compound  space group  system  method  magnetization M [μ_B/atom]
HfZrVS6  #146  2D slab, 1 layer  LDA  0.11